compound  space group  case  method  remark  surface energy [J/m²]
HgVO3  P-1  (11-1) surface  r2SCAN  -  0.4
(001) LiFePtO4 surface  Imma  -  r2SCAN  may be polar  1.3